PBEsol+D3 gives BiCaIMg (R$\bar{3}$m) an energy of formation of -1.2 eV per atom.
SG4 gives CTiV (R$\bar{3}$m) an energy of formation of -0.6 eV per atom.
HSE06 gives Cu$_3$Nb$_2$O$_8$ (P$\bar{1}$) (remark: not the ground state) an energy of formation of -1.8 eV per atom.
r2SCAN gives Cr$_3$Ir$_2$PdZr$_6$ (Cmmm) an energy of formation of -0.4 eV per atom.